orthorhombic MgMo2O5(100) slab [Cmcm], MgMo2O5-terminated, with MgMo2O5 beneath by r2SCAN+U => outer atoms move out from slab middle (Mg) -0.18 Å, outer atoms move out from slab middle (Mo) -0.04 Å
tetragonal MnAl3(112) slab [I4/mmm], MnAl3-terminated, with MnAl3 beneath by DFT (r2SCAN) => outer atoms move out from slab middle (Al) 0.15 Å, outer atoms move out from slab middle (Mn) -0.10 Å
Na2ZnCl4 [Pnma], (100) surface, ending in Na over 2 Cl by DFT (r2SCAN) => outer atoms move out from slab middle (Na) -0.62 Å
cubic ScMgCo4(100) slab [F-43m], terminated by a half-occupied layer of Mg, with 2 Co beneath by DFT (r2SCAN) => outer atoms move out from slab middle (Mg) 0.06 Å
calcite-type MnCO3(10-14) slab, O-terminated, with MnCO beneath by r2SCAN+U => outer atoms move out from slab middle (O) -0.07 Å
monoclinic Hg2SnS2Br2(10-2) slab [P2_1/c], S-terminated, with Hg, S and Sn beneath by r2SCAN+rVV10 => outer atoms move out from slab middle (S) 0.05 Å
Cr2C [Pnnm], (110) surface, ending in Cr over Cr and 2 C by DFT (r2SCAN) => outer atoms move out from slab middle (Cr) 0.04 Å
cubic NaPb3(100) slab [Pm-3m], terminated by a half-occupied layer of NaPb, with 2 Pb beneath by DFT (r2SCAN) => outer atoms move out from slab middle (Na) -0.25 Å, outer atoms move out from slab middle (Pb) -0.25 Å
orthorhombic ZrSb(010) slab [Cmcm], Sb-terminated, with 2 Sb beneath by DFT (r2SCAN) => outer atoms move out from slab middle (Sb) 0.04 Å
(NH4)2PaF7 [P21/c], (100) surface, ending in H over half a plane of H2F2 and N by r2SCAN+rVV10 => outer atoms move out from slab middle (H) -0.18 Å
maricite-type AgMgVO4(110) slab, O-terminated, with O beneath by DFT (r2SCAN) => outer atoms move out from slab middle (O) 0.08 Å
orthorhombic BiInTe(101) slab [Pnma], Te-terminated, with InTe beneath by r2SCAN+rVV10 => outer atoms move out from slab middle (Te) 0.13 Å
monoclinic Sr2Co(BO3)2(20-1) slab [C2/m], O-terminated, with B beneath by r2SCAN+U => outer atoms move out from slab middle (O) -0.51 Å
tetragonal AgMg2GaSe4(001) slab [I-42m], terminated by a half-occupied layer of Mg, with 2 Se beneath by r2SCAN+rVV10 => outer atoms move out from slab middle (Mg) -2.17 Å
rhombohedral ordered Sr0.5Ca0.5Se(21-34) slab [R-3m], SrCaSe2-terminated, with SrCaSe2 beneath by r2SCAN+rVV10 => outer atoms move out from slab middle (Se) 0.03 Å, outer atoms move out from slab middle (Sr) -0.04 Å, outer atoms move out from slab middle (Ca) -0.24 Å
monoclinic LiBa2Fe2N3(110) slab [C2/c], N-terminated, with Fe beneath by DFT (r2SCAN) => outer atoms move out from slab middle (N) -0.97 Å